[r2SCAN+SOC] calcium rhodium nitride CaRhN [P42/mmc, #131]: density of states within about 0.4 eV of the Fermi level = 0.394 states/eV per atom
[PBEsol] triclinic copper(II) tungstate, titanium at the copper position (TiCu), 1 in 4 (remark: not the ground state): density of states within about 0.4 eV of the Fermi level = 0.303 states/eV per atom, spin polarisation near the Fermi level = -50.38 %, net spin moment of the cell = 1 μB, largest spin moment on one atom = 0.301 μB
[r2SCAN+SOC] lanthanum nickel silver germanide La2Ni4AgGe3 [C222, #21]: density of states within about 0.4 eV of the Fermi level = 0.685 states/eV per atom
[BEEF-vdW] Y2Co2Ga intermetallic [P4/mbm, #127]: density of states within about 0.4 eV of the Fermi level = 1.018 states/eV per atom, spin polarisation near the Fermi level = -28.92 %, largest spin moment on one atom = 0.680 μB
[PBEsol] strontium nickel copper antimonide Sr2NiCuSb2 [P-6m2, #187], cobalt at the nickel position (CoNi), 1 in 4 (remark: doubtful): density of states within about 0.4 eV of the Fermi level = 0.471 states/eV per atom
[LDA] CaScZn4 intermetallic [F-43m, #216], mercury at the zinc position (HgZn), 1 in 16: density of states within about 0.4 eV of the Fermi level = 0.595 states/eV per atom
[mTASK] BaSbAs2 [C2/m, #12], indium at the antimony position (InSb), 1 in 8: density of states within about 0.4 eV of the Fermi level = 0.133 states/eV per atom
[r2SCAN+SOC] Ge2SbS3 [P21/m, #11]: density of states within about 0.4 eV of the Fermi level = 0.186 states/eV per atom
[LDA] AuCu6Ga intermetallic [P-6m2, #187], neutral copper vacancy (VCu) (site 1 of 2), 24-atom cell: density of states within about 0.4 eV of the Fermi level = 0.288 states/eV per atom
[vdW-DF2] SrCaCu2Cl8 [I422]: density of states within about 0.4 eV of the Fermi level = 0.204 states/eV per atom, spin polarisation near the Fermi level = -0.15 %, largest spin moment on one atom = 0.477 μB
[r2SCAN] NaCl-type uranium arsenide, zirconium at the uranium position (ZrU), 1 in 16: density of states within about 0.4 eV of the Fermi level = 1.228 states/eV per atom, spin polarisation near the Fermi level = 74.04 %, net spin moment of the cell = 41.32 μB, largest spin moment on one atom = 2.483 μB
[r2SCAN] Ga5Al3N6P2 [Cm]: density of states within about 0.4 eV of the Fermi level = 0.027 states/eV per atom
[HSE12s] magnesium copper arsenide MgCuAs [P3m1, #156] (remark: doubtful: the average over energy may be far from the value at the Fermi level itself, and can even change the other way): density of states within about 0.4 eV of the Fermi level = 0.089 states/eV per atom
[PBEsol] Co2Cu5 intermetallic [R-3m, #166], gallium at the cobalt position (GaCo), 12.5% Ga: density of states within about 0.4 eV of the Fermi level = 0.603 states/eV per atom, spin polarisation near the Fermi level = -38.89 %, net spin moment of the cell = 10.04 μB, largest spin moment on one atom = 1.546 μB
[HSE06] Mo2AsS2 [P-1, #2], neutral sulfur on the arsenic site (SAs), 30-atom cell: density of states within about 0.4 eV of the Fermi level = 0.193 states/eV per atom
[PBEsol] Pd3Al [P4/mbm], neutral Pd vacancy (site 2 of 3), 32-atom cell: density of states within about 0.4 eV of the Fermi level = 0.597 states/eV per atom
[LDA] Ti3Ga intermetallic [Pm-3n, #223]: density of states within about 0.4 eV of the Fermi level = 1.326 states/eV per atom
[HSE06] strontium magnesium gold germanide Sr2MgAu4Ge3 [P-4m2, #115]: density of states within about 0.4 eV of the Fermi level = 0.328 states/eV per atom
[r2SCAN] TaCu2 intermetallic [P6/mmm, #191]: density of states within about 0.4 eV of the Fermi level = 0.314 states/eV per atom
[HSE06] zirconium sulfide Zr5S2 [P-1, #2], neutral hydrogen in an interstitial position (H_i), 28-atom cell: density of states within about 0.4 eV of the Fermi level = 0.490 states/eV per atom
[HSE06] tetragonal Pt3Al [P4/mbm, #127], gallium at the platinum position (GaPt) (site 2 of 3), 1 in 24: density of states within about 0.4 eV of the Fermi level = 0.339 states/eV per atom
[BEEF-vdW] Ti3Mn2 intermetallic [P4/mmm, #123], nickel at the manganese position (NiMn) (site 1 of 2), 1 in 16: density of states within about 0.4 eV of the Fermi level = 1.180 states/eV per atom, spin polarisation near the Fermi level = -17.97 %, net spin moment of the cell = 4.223 μB, largest spin moment on one atom = 0.800 μB
[r2SCAN] Ti2Ir2Co2ZnGa [P-4m2]: density of states within about 0.4 eV of the Fermi level = 0.349 states/eV per atom, spin polarisation near the Fermi level = 49.99 %, largest spin moment on one atom = 1.114 μB
[LDA] ZrPd9Au2 intermetallic [P4/mmm, #123], copper at the gold position (CuAu), 1 in 4: density of states within about 0.4 eV of the Fermi level = 0.866 states/eV per atom